Simulation summary

We ran PBE on the point defect Al_In^{0} in AlGaIn2Sb4 in Pmm2 (32-atom cell) and found that its mean outward NN displacement Δr around the defect is -0.126 Å and its largest atomic shift in the host crystal is 0.129 Å.
We ran rev-vdW-DF2 on a neutral Se-on-Sb antisite in GeBiSbSe4 in R3m (28-atom cell) and found that its mean outward NN displacement Δr around the defect is 0.063 Å and its largest atomic shift in the host crystal is 0.224 Å.